At the r2SCAN with spin–orbit coupling level, WBe12 in I4/mmm, #139 (r2SCAN structure) shows a ballistic conductance per area (across the (001) plane) of 0.376 ×10¹⁵ S/m², a ballistic conductance per area (across the (100) plane) of 0.256 ×10¹⁵ S/m², a ballistic conductance per area (across the (110) plane) of 0.270 ×10¹⁵ S/m², a ballistic conductance per area (across the (101) plane) of 0.351 ×10¹⁵ S/m² and a ballistic conductance per area (across the (111) plane) of 0.336 ×10¹⁵ S/m². At the HSE06 level, B2 YAl (r2SCAN structure) shows a ballistic conductance per area (across the (001) plane) of 0.325 ×10¹⁵ S/m², a ballistic conductance per area (across the (110) plane) of 0.333 ×10¹⁵ S/m² and a ballistic conductance per area (across the (111) plane) of 0.330 ×10¹⁵ S/m². At the r²SCAN level, LuRhIn in Pnma, #62 (r2SCAN structure, axes b < a < c) shows a ballistic conductance per area (across the (111) plane) of 0.502 ×10¹⁵ S/m². According to r2SCAN with spin–orbit coupling, α-LuAlB4 (r2SCAN structure, axes c < a < b) has a ballistic conductance per area (across the (111) plane) of 0.409 ×10¹⁵ S/m².